Computed values

Calculations on F1 P1 Ra1 Zn1 (P4/nmm) with PET-MAD-S 1.6 (machine-learned potential) yield an atomic volume of 22 A^3/atom.

Calculations on the (11-20) surface of Cd2Zn3STe4 (R3m) (6.5 Å film) with r2SCAN yield an electron affinity of 3.5 eV.

Calculations on Hf1 S2 (R-3m) with LDA yield a hole eff. mass (directional harmonic avg.) of 0.352 m₀.

With HSE06, we obtain for Cd on the In site in In1 O4 P1 (I41/amd) (1-in-6 replacement) a computed maximum bandgap in the neighbourhood of the Fermi energy of 4.498 eV, a computed electronic gap between occupied and empty levels of 0.000 eV, a M_tot per cell of 1 Bohr magnetons and a highest spin magnetic moment among all atomic sites of 0.118 Bohr magnetons. Experiment gives undoped In1 O4 P1 (orthorhombic, Cmcm) a band gap of 4.5 eV.

With PBEsol, we obtain for the (10-10) surface of C14 TiCr2 (P63/mmc) (4.2 Å film) a DOS within ~0.2 eV of EF of 1.622 states/eV per atom.

With HSE06, we obtain for Ag substituting for Pt in PtPd3Al3Si (R3) (1 in 4) (remark: doubtful: it includes the strain energy of another functional's geometry) a ΔE_sub of 2.7 eV.

With PBEsol, we obtain for Cd2 Po1 Se1 (I-42d) an atomic volume of 32 A^3/atom.

Calculations on Nb1 P1 Ru1 (010) (Pnma) (slab thickness = 5.6 Å) with TM yield a vacuum work function of 4.4 eV.

Calculations on the neutral Ir vacancy (4-fold site) in B5 Cr2 Ir3 (Imm2) (simulation box of 50 atoms) with HSE06 yield a DOS within ~0.4 eV of EF of 0.361 states/eV per atom.

With HSE06, we obtain for Cd on the Mg site (14-fold site) in Mg4 Zn3 (P6/mmm) (1-in-24 replacement) (remark: doubtful: it includes the strain energy of another functional's geometry) a ΔE_sub of 0.0 eV.

With BEEF-vdW, we obtain for the (111) surface of K2IrBr6 (Fm-3m) (5.9 Å film) (remark: doubtful: it includes the strain energy of another functional's geometry) a surface energy per unit area of 0.1 J/m^2.

With optB88-vdW, we obtain for Ag2 Ga1 Sr2 (010) (C2/c) (slab thickness = 12.1 Å) a DOS within ~0.2 eV of EF of 0.663 states/eV per atom.

With HSE06, we obtain for a film with its surfaces parallel to the (100) planes of Co1 Ir2 Ni1 (approximately 7 Å thick, with Pt on the outermost Co sites) (remark: doubtful) a vacuum work function of 5.2 eV.

With optB88-vdW, we obtain for MoAl5 (P6322) a DOS within ~0.4 eV of EF of 0.203 states/eV per atom.

With PBEsol, we obtain for Sb on the Ta site in a sheet of S4 Se2 Ta1 W2 (1-in-5 replacement) a DOS within ~0.4 eV of EF of 0.261 states/eV per atom.

Calculations on the (010) surface of La2CoPtO6 (P21/c) (11.6 Å film) with PBEsol yield an ionisation energy of 4.8 eV.

Calculations on Sr2Zn3O5 (Immm) with rigid-ion Morse (force field) yield an atomic volume of 13 A^3/atom.

With PBEsol, we obtain for La6Ga2BC (Cm) a computed energy band gap of 0.0 eV.

With vdW-DF2, we obtain for Ga on the Zn site in C1 Fe1 La2 Zn1 (P4/mmm) (1-in-6 replacement) (remark: doubtful: it includes the strain energy of another functional's geometry) a ΔE_sub of -0.3 eV.

Calculations on Mn2 Mo1 Si1 (C2/m) with r2SCAN yield an incompressibility of 277 GPa.

Calculations on the (100) surface of Na2PtS2 (Cmc21) (5.3 Å film) with HISS (remark: doubtful: the k-mesh, or the interpolation on it, may be too coarse) yield a computed energy band gap of 0.3 eV.

With HSE06, we obtain for neutral interstitial Zn in Bi2 Ra2 Zn1 (C2/c) (30-atom cell, chemical potentials of the pure elements) (remark: doubtful: it includes the strain energy of another functional's geometry) a formation enthalpy of 1.1 eV.

Calculations on As substituting for Se (site 1 of 3) in HfZrSe3Te (P-3m1) (1 in 18) with rVV10 yield a DOS within ~0.4 eV of EF of 0.246 states/eV per atom.

With r2SCAN, we obtain for Sb3 Si1 Ti2 (P-4m2) a unit-cell edge length a of 3.799 Å and a c lattice constant of 8.250 Å.